First-principles data

With scalar-relativistic PBE0, we obtain for the Mn–Zn pair (neutral atoms, isolated) (lowest-energy electronic solution found, head-on encounter, energy as E_CM) (remark: not checked against measurements) a classical turning point at 1000 eV of 0.527 Å and a classical turning point at 3000 eV of 0.374 Å. Calculations on an O atom (neighbours Ga at 1.78 Å (which has 3 O), Ga at 1.79 Å (4 O), Zn at 2.25 Å (5 O); 2.64 Å from the defect) at an O vacancy (charge +1; the missing O was bonded to 1 Ga and 3 Zn; nearest metals Ga at 1.8 Å, Zn at 1.9 Å, Zn at 2.1 Å, Zn at 2.6 Å and Zn at 3.3 Å) in amorphous mixed oxide of indium, gallium and zinc in the atomic proportions 1:3:6 with r2SCAN (remark: not checked against measurements; a learned potential made the glass; this form is never the stable one in HSE06) yield a ¹⁷O a_iso of -48.1 MHz, a ¹⁷O hyperfine coupling A_xx (smallest-magnitude principal value) of -36.4 MHz, a principal ¹⁷O HFCC (middle in magnitude) of -36.6 MHz and a largest-magnitude ¹⁷O A-tensor principal component of -71.4 MHz. Calculations on the band of the Si-O stretch of OH bonded to Si (mixed with the bend of OH bonded to Si; motion of the slab's own bonds; one mode per cell) at the reacting site before the step Hf-O-H* + SiH3(NiPr2) → Hf-O-SiH3* + HNiPr2 (earlier: HfCl4 binds at O-H and loses Cl as HCl, then H2O replaces the grafted group's Cl with OH, releasing HCl (three times)) on α-cristobalite SiO2(101) with 4.9 single silanols per nm² (1.6 nm² cell) with PBEsol (remark: not checked against measurements) yield an infrared intensity I_⊥ (per cell, field perpendicular to the surface plane) of 35 km/mol. With r²SCAN+rVV10, we obtain for one Xe atom in porous methylated silica glass (SiCOH) containing two CH3 groups per three Si (modeled by Si₂₇C₁₈O₄₅H₅₄) (energetically preferred site in one glass model, centered 3.01 Å from the nearest atom of the unperturbed network, closest approach Xe–H at 3.25 Å, guest at rest) (remark: the glass is a bond-switching model) a harmonic wavenumber ν̃ of the highest-frequency guest mode in a rigid glass matrix of 40 cm⁻¹, a 2nd highest guest harmonic frequency in the frozen-host approximation of 40 cm⁻¹ and a 3rd highest harmonic vibrational wavenumber of the guest in the rigid glass of 20 cm⁻¹.